{"formula": "pristine Ru(0001)", "case": "band of the skeletal bend at CH bonded to two C and Ru (mixed with the skeletal bend at CH bonded to two C and two Ru; antisymmetric Ru-C stretch of CH bonded to two C and Ru; the 4th highest in wavenumber of 4 such; one mode per cell) at the reacting site after the step RuCp2 → C10H9Ru* + H* (RuCp2 dissociates at a C-H bond of a ring), 1.0 nm² supercell", "xc": "r²SCAN+rVV10", "remark": "the product may have lower forms", "band composition (share of the assigned motion) [%]": 34}
{"formula": "amorphous SiO2 with 4.1 OH/nm²", "case": "band of the bend of OH bonded to Si (mixed with the antisymmetric Si-O stretch of O bonded to two Si; the higher in wavenumber of 2 such; one mode per cell) at the reacting site before the step O-H* + O-SiH3* → (O)2SiH2* + H2 (earlier: SiH3(NiPr2) binds at O-H and loses NiPr2 as HNiPr2), 1.5 nm² supercell", "xc": "r²SCAN+rVV10", "remark": "one small patch, and a learned potential made the glass", "band composition (share of the assigned motion) [%]": 69}
{"formula": "α-Al2O3(0001) (hydroxylated, bridging OH: 15.3 nm⁻²)", "case": "band of the Al-O stretch of OH bonded to two Al (2 modes per cell) at the reacting site before the step O-H* + O-MoF5* → (O)2MoF4* + HF (earlier: MoF6 binds at O-H and loses F as HF), 1.4 nm² supercell", "xc": "r²SCAN+rVV10", "remark": "less sure, as it couples to atoms that were held", "band composition (share of the assigned motion) [%]": 67}